Simulation summary

formula	symmetry	functional	hole mass (harmonic mean over directions) [m_e]	shear modulus (Hill average) [GPa]	Young's modulus (Hill average) [GPa]	elastic constant C11 [GPa]	elastic constant C12 [GPa]
rhombohedral ScZn3InO6	No. 160	PBEsol	1.104	47.78	129.4	234.1	149.7